Simulation summary

Crystal  Case  Method  Remark  Result
trivalent silicon center bonded to two Si and one O near the interface of (001) silicon with a SiO2 interlayer capped by HfO2 (model 2)  0.5 Å into the Si from interface 1, the upper (001) face of Si against SiO2, total charge +1, reaction: Si-H + H on an anion → bare Si + H2  HISS  one path at one site in one model; the same calculation in HSE06 missed its lab check  energy of the transition state with respect to a lone neutral dangling bond, a free H2 molecule and a hole at the Si VBM 0.33 eV; final-state energy relative to the isolated neutral dangling bond, gas-phase H2 and a hole at the Si VBM -0.45 eV
Si_2O≡Si dangling bond near the Si(001)/HfO2 interface  0.4 Å into the Si from interface 1, the upper (001) face of Si against HfO2, total charge +1, reaction: among the atoms of Si-H + H in a bond of the channel, a step that breaks Si-H, Si-O and Si-H and forms Si-Si, Si-H, O-H and Hf-O  r2SCAN meta-GGA  one path at one site in one model; a more direct path may be much lower; not checked against measurements  energy of the transition state with respect to a lone neutral dangling bond, a free H2 molecule and a hole at the Si VBM 0.62 eV
(001) silicon with a Si4O5N2 overlayer  Si dangling bond (backed by three Si, a centre of the Pb family) near the interface, 0.9 Å into the Si from interface 1, total charge +1, reaction: among the atoms of Si-H + H in a bond of the channel, a step that breaks Si-H and Si-H and forms Si-Si and H-H  r2SCAN meta-GGA  one path at one site in one model; a more direct path may be much lower; a lower spin state wasn't relaxed; the same calculation in HSE06 missed its lab check  energy of the transition state with respect to a lone neutral dangling bond, a free H2 molecule and a hole at the Si VBM 0.85 eV